1. iron aluminum germanide (Fe9Al2Ge) (P-3m1): DFT (r2SCAN) magnetic moment 1.82 μB/atom
2. uranium gold arsenide (UAuAs2) (P4/nmm): DFT (r2SCAN) magnetic moment 0.59 μB/atom
3. Pd7Co intermetallic (I4/mmm): DFT (PBEsol) (remark: not the ground state) magnetic moment 0.00 μB/atom
4. FeNi4Zn2Sn (P4/mmm): PBEsol+SOC (remark: not the ground state) magnetic moment 0.43 μB/atom
5. Sr2FeNbO6 (C2/m), +1.2% uniaxial strain along [010]: r2SCAN+rVV10 (remark: not the ground state) magnetic moment 0.50 μB/atom
6. cesium dysprosium oxide (CsDyO2) (R-3m), in the unit cell of RbDyO2: OFR2 magnetic moment 1.25 μB/atom
7. Ce2AgAuGe2 (P3m1): DFT (r2SCAN) magnetic moment 0.34 μB/atom
8. MnNF (Pmn21), at 2 GPa: LAK magnetic moment 0.00 μB/atom
9. Ru2CoSn intermetallic (F-43m): MS1 magnetic moment 0.98 μB/atom
10. V2Pt3S4Se6 (P3m1): HSE06+D3(BJ) magnetic moment 0.14 μB/atom
11. Mn3Al2Si (Cmmm): DFT (PBEsol) magnetic moment 1.01 μB/atom
12. FeCo2Rh intermetallic (Pmm2): DFT (LDA) (remark: not the ground state) magnetic moment 1.26 μB/atom
13. PuCd3 (Pm-3m): PBEsol+SOC (remark: not the ground state) magnetic moment 0.00 μB/atom
14. TiFe4Ir intermetallic (F-43m), uniaxial [001] strain of -1.2%: DFT (r2SCAN) (remark: doubtful) magnetic moment 1.68 μB/atom
15. Ti5Ag3Ga2 (P3m1): rev-vdW-DF2 magnetic moment 0.07 μB/atom
16. SbTiO3 (R3m): vdW-DF-cx+U+SOC magnetic moment 0.20 μB/atom